First-principles data

At the r2SCAN meta-GGA level, B3GaIn4Sb8 in P3m1 shows a mixing enthalpy with respect to P3m1 InBSb2 and P3m1 InGaSb2 of 0.864 meV atom⁻¹.